YPt2Ag (I4/mmm) by PET-OMAD-S (machine-learned potential) -> bulk modulus 145 GPa
Cd₃HgMn₂Te₆ (P3m1) by PBEsol (remark: not the ground state) -> bulk modulus 42 GPa